## c-Si, zirconium in an interstitial position, charge 0, spin 1, about C3v symmetry, nucleus: Si with 4 Si at 2.33 to 2.35 Å, 4.54 Å from the atom with the most spin, mean of 6 alike
DD-PBE0 on HSE06 geometries results
remark: the ground state is unsure; not fully relaxed; the isotropic part lacks core polarization
isotropic hyperfine constant a(²⁹Si): -9.85 MHz
A_dip(²⁹Si) (A∥ = A_iso + 2A_dip): -0.12 MHz